Calculated properties

When NdAlGe2O7 in P21/c (evaluated at temperature T = 300 K) is calculated with DFT-r2SCAN, the κL along a is 5.7 W/(m K), the b-axis lattice thermal conductivity is 7.5 W/(m K) and the κ_lat (c axis) is 5.3 W/(m K).
We ran DFT-r2SCAN on CuAu-ordered GaAs0.5P0.5 and found that its coefficient of thermal expansion (CTE) in the a direction at 300 K is 5.8 ppm/°C, its b-axis CTE at 300 K is 5.8 ppm/°C and its linear thermal expansion coefficient along the c axis at 300 K is 6.1 ppm/°C. Experimentally, GaAs0.5P0.5 (alloy, F-43m) has a linear thermal expansion coefficient of 5.91 10⁻⁶/K (lattice constant measurements).
We ran DFT-r2SCAN on NaBH4 in Pnma and found that its sodium phonon band centre is 129 cm^-1, its boron phonon band centre is 559 cm^-1 and its hydrogen phonon band centre is 1305 cm^-1.
When AuAlSe2 in Ibam (evaluated at temperature T = 300 K) is calculated with r²SCAN+rVV10, the median free path ℓ of the phonons that carry heat is 25 nm, the median group velocity of heat-carrying phonons is 1.6 km/s and the median heat-carrier lifetime is 24 ps.
We ran r²SCAN+SOC on holes in BaGe2P2 in P42mc (remark: The undoped crystal's own electrons and holes change the coefficient by 10 μV/K or more up to 10¹⁸ per cm³ at 900 K, and the second set's often at heavier doping and lower temperature too. Those values hang on the gap, and on giving electrons and holes the same relaxation time. r2SCAN usually makes a gap too narrow. HSE06 gives these bands a gap of 1.25 eV) and found that its thermoelectric power (TEP) at 300 K with doping of 1e+18 per cubic centimetre is 361 μV K⁻¹, its thermoelectric power (TEP) at 300 K with doping of 1e+19 per cubic centimetre is 176 μV K⁻¹, its thermoelectric power (TEP) at 300 K with doping of 1e+20 per cubic centimetre is 55 μV K⁻¹ and its thermoelectric power (TEP) at 300 K with doping of 1e+21 per cubic centimetre is 40 μV K⁻¹.
When SrLaAsTe in R3m is calculated with HSE06+SOC, the Seebeck coefficient S (undoped, DOS scattering, 600 K) is 195 μV K⁻¹ and the Seebeck coefficient S (undoped, DOS scattering, 900 K) is 11 μV K⁻¹.
When holes in MgPtO3 in R3c is calculated with HSE06+SOC, the maximum PF/τ at 300 K is 16 ×10¹⁰ W/(m K² s), the maximum PF/τ at 600 K is 25 ×10¹⁰ W/(m K² s) and the maximum PF/τ at 900 K is 26 ×10¹⁰ W/(m K² s).
When electron carriers in calcium ferrite-type SrSc2O4 is calculated with HSE06+SOC, the thermoelectric power (TEP) at 600 K with doping of 1e+18 per cubic centimetre is -570 μV K⁻¹, the thermoelectric power (TEP) at 600 K with doping of 1e+19 per cubic centimetre is -373 μV K⁻¹, the thermoelectric power (TEP) at 600 K with doping of 1e+20 per cubic centimetre is -186 μV K⁻¹ and the thermoelectric power (TEP) at 600 K with doping of 1e+21 per cubic centimetre is -54 μV K⁻¹.
When CsNaSnO3 in Cmcm is calculated with DFT-r2SCAN, the shortest Sn–O bond length is 1.93 Å, the shortest Na–O bond length is 2.32 Å and the shortest Cs–O bond length is 2.97 Å.
We ran r²SCAN+rVV10 on BaMg2Sb2 in P-3m1 (at 600 K) and found that its frequency at which the normalised accumulated lattice thermal conductivity for 100 nm crystallites reaches 50% is 60 cm^-1 and its frequency at which the normalised accumulated lattice thermal conductivity for 100 nm crystallites reaches 90% is 95 cm^-1.
When electron carriers in ordered BaSe0.5S0.5 in R-3m is calculated with HSE06+SOC, the thermoelectric power (TEP) at 600 K with doping of 1e+18 per cubic centimetre is -587 μV K⁻¹, the thermoelectric power (TEP) at 600 K with doping of 1e+19 per cubic centimetre is -390 μV K⁻¹, the thermoelectric power (TEP) at 600 K with doping of 1e+20 per cubic centimetre is -200 μV K⁻¹ and the thermoelectric power (TEP) at 600 K with doping of 1e+21 per cubic centimetre is -63 μV K⁻¹.
When Sr3Ca3TiS8 in R-3m (at 300 K) is calculated with r²SCAN+rVV10, the lattice thermal conductivity along the a axis within a single 100 nm grain is 2.3 W/(m K), the lattice thermal conductivity along the b axis within a single 100 nm grain is 2.3 W/(m K) and the lattice thermal conductivity κL of an individual 100 nm crystallite along the c axis is 2.6 W/(m K).